DFT results

gaseous LuO, name: lutetium monoxide by ωB97M-V//ωB97X-D3(BJ) -> positive-ion energy change on relaxing from the neutral's geometry -0.03 eV, energy change of the anion on relaxation from the neutral geometry -0.06 eV
gaseous RuH(CO)3, name: tricarbonylhydridoruthenium by ωB97M-V//ωB97X-D3(BJ) -> positive-ion energy change on relaxing from the neutral's geometry -1.76 eV, energy change of the anion on relaxation from the neutral geometry -0.29 eV